Calculations on the gas-phase reaction MoO2Cl2(PMe3) → MoO2Cl2 + PMe3 with PBE0-D3(BJ) yield a d<sub>reactant</sub>(Mo-P), leaving ligand of 2.555 Å, an overall Wiberg-Mayer bond order between the leaving ligand and the rest of the complex of 0.53, a k<sub>rel</sub> (relaxed force constant) of the bond undergoing dissociation of 122 N/m, a Bader fragment charge of the leaving ligand before dissociation of 0.37 e and an unrelaxed electronic dissociation energy of 204 kJ/mol.